DFT results

trigonal CaIrMnO6 (P312) / r2SCAN+U / mass per unit volume: 5.77 g cm⁻³ / E_compound − E_competing phases: -14 meV/atom
tetragonal ordered BeSe0.5S0.5 (I-42d) / HSEsol / calculated band-gap energy: 3.52 eV
monoclinic Ag2S4ScV (C2/m) / r2SCAN / mass per unit volume: 4.31 g cm⁻³ / E_compound − E_competing phases: 38 meV/atom / energy of cohesion: 4.37 eV per atom
tetragonal Cl5CsTl4 (P4/mmm) / HSE06 / calculated direct band gap: 3.25 eV
rhombohedral Br3LiPb (R3c) / r2SCAN+rVV10 / mass per unit volume: 5.26 g cm⁻³ / energy of cohesion: 3.13 eV per atom
orthorhombic BeMoN4Zn2 (Pmn2_1) / HSE06 / total magnetic moment per atom: 0.00 μB/atom
tetragonal Ba5Si3 (I4/mcm) / PBE / mass per unit volume: 4.28 g cm⁻³ / E_compound − E_competing phases: 13 meV/atom / energy of cohesion: 3.24 eV per atom / total density of states (TDOS) at E_F: 0.47 per eV per atom
demicheleite-(Cl) (bismuth thiochloride) (Pnma) / HSE06+D3 / calculated direct band gap: 2.58 eV / mass per unit volume: 6.26 g cm⁻³ / E_compound − E_competing phases: -27 meV/atom [experimental value: band gap 1.89 eV (SbSI type), density 6.04 g/cm³ (298 K, X-ray)]
HgMn(SeCN)4 (I-4) / r2SCAN / largest atom-resolved magnetic moment: 3.92 μB / volume magnetization μ_0M: 0.00 T / energy of the lowest non-ferromagnetic order relative to the ferromagnetic state: -1 meV per magnetic atom
monoclinic LiN2Nb (P2_1/m) / r2SCAN / mean atomic volume: 10.5 A^3/atom
orthorhombic AsMnTc (Pnma) / r2SCAN / largest atom-resolved magnetic moment: 3.95 μB / volume magnetization μ_0M: 0.00 T / modulus of the electron spin polarization P(E_F): 0.0 % / energy of the lowest non-ferromagnetic order relative to the ferromagnetic state: -83.5 meV per magnetic atom
Li4CrH4O (I4/m) / r2SCAN / total magnetic moment per atom: 0.00 μB/atom
monoclinic CrGd3S6 (C2/m) / PBE / mass per unit volume: 5.54 g cm⁻³ / E_compound − E_competing phases: 51 meV/atom / energy of cohesion: 5.06 eV per atom
orthorhombic ordered HfI0.5Cl2.5 (Amm2) / r2SCAN+rVV10 / ΔE_f: -1.84 eV per atom
HfNiP (Pnma) / r2SCAN / total magnetic moment per atom: 0.00 μB/atom
monoclinic FeHO4V (P2_1/c) / r2SCAN+U / mass per unit volume: 4.20 g cm⁻³ / E_compound − E_competing phases: 24 meV/atom
Na3Sn2NbN4 (P-3m1) / r2SCAN / mass per unit volume: 5.06 g cm⁻³ / energy of cohesion: 3.99 eV per atom
orthorhombic perovskite barium hafnium sulfide / G₀W₀@r2SCAN, before the exciton / calculated G0W0 band gap without excitonic effects: 2.43 eV
hexagonal AsCdK (P-6m2) / HSEsol / total magnetic moment per atom: 0.00 μB/atom
trigonal IK4MnO4 (P3m1) / r2SCAN / ΔE_f: -1.79 eV per atom
CsCl-type caesium iodide (Pm-3m) / r2SCAN+rVV10 / mass per unit volume: 4.62 g cm⁻³ / E_compound − E_competing phases: -305 meV/atom / energy of cohesion: 2.92 eV per atom [experimental value: density 4.52 g/cm³ (single crystal, 293 K), cohesive energy 534 kJ/mol (heats of formation)]
α-molybdenum(III) chloride / r2SCAN+rVV10 / mass per unit volume: 3.63 g cm⁻³ / E_compound − E_competing phases: -88 meV/atom / energy of cohesion: 3.75 eV per atom [experimental value: density 3.74 g/cm³ (α)]
LiCaLaF6 (P3) / r2SCAN / mass per unit volume: 4.47 g cm⁻³ / E_compound − E_competing phases: 51 meV/atom / energy of cohesion: 5.50 eV per atom
hexagonal Ir3Li2Os (P6_3/mmc) / r2SCAN / compression modulus: 181 GPa